Calculated properties

We ran HSE06 on C10H8I2N2O2Pb [C2/c, no. 15] and found that its calculated minimum vertical gap between the valence and conduction bands is 3.09 eV, its calculated SOC-corrected band gap is 2.88 eV and its calculated minimum direct band gap with spin-orbit coupling is 2.88 eV.

We ran r²SCAN+rVV10 on scandium oxyiodide [C2/m, no. 12] and found that its stiffness matrix element C44 is 57.7 GPa, its stiffness matrix element C55 is 9.3 GPa, its stiffness matrix element C66 is 4.4 GPa, its stiffness matrix element C15 is 0.8 GPa, its stiffness matrix element C25 is -1.4 GPa and its stiffness matrix element C35 is -7.8 GPa.

We ran r2SCAN on the Ba-Ca-Cu-Ga compound BaCaCu2Ga2 [P-3m1, no. 164] and found that its volume-normalised absorption cross-section of a small spherical particle in water over 400–700 nm is 37 μm²/μm³ and its volume-normalised absorption cross-section of a small spherical particle in water over 700–1350 nm is 4.6 μm²/μm³.

We ran r²SCAN+rVV10 on the lanthanum zinc oxide La3ZnO [Cmcm, no. 63] and found that its spectral reflectance R(λ) at 450 nm is 62 %, its spectral reflectance R(λ) at 550 nm is 66 %, its spectral reflectance R(λ) at 633 nm is 67 % and its spectral reflectance R(λ) at 650 nm is 67 %.